DFT (r2SCAN) gives a (110) thin film of Sn (thickness of about 8 Å, with substitution of the outermost Sn by Ge) a work function Φ of 4.07 eV.
hybrid DFT (HSE06) predicts that Ca_Zr in ferroelectric orthorhombic ZrO2 (on 1 of 8 sublattice sites) has an a-axis lattice constant of 5.205 Å, a cell length b of 5.183 Å, a lattice constant c of 5.193 Å, an average bond length at the dopant site (7 nearest neighbors) of 2.374 Å and a ΔV_atom/V_atom of 3.411 %.
r2SCAN-L gives NiAu4 (I4/m) (remark: doubtful: it includes the strain energy of another functional's geometry) a formation enthalpy of 0.08 eV per atom.
HISS gives the (100) surface of SrAg2GaS4 (I-42m) (16.8 Å film) a theoretical VBM–CBM gap of 0.00 eV.
DFT (r2SCAN) predicts that the (110) surface of MgHfZrPd (P4mm) (9.2 Å film) has a surface energy per unit area of 1.64 J/m^2.
HSE06+D3(BJ) predicts that Zr_Hf^{0} (next to 4 S) in Hf3ZrS7Te (Pm) (24-atom host supercell) (remark: doubtful: the average over energy may be far from the value at the Fermi level itself, and can even change the other way) has a D(E) averaged from about 0.4 eV below to about 0.4 eV above EF of 0.070 states/eV per atom.
HSEsol gives a (010) thin film of Ag2AlF5 (around 14 Å in thickness, indices relative to the ordered structure's axes) a theoretical smallest direct gap of 2.707 eV.
DFT-LDA gives the (10-10) surface of MgYAl (P-62m) (19.0 Å film) a D(E) averaged from about 0.2 eV below to about 0.2 eV above EF of 0.582 states/eV per atom.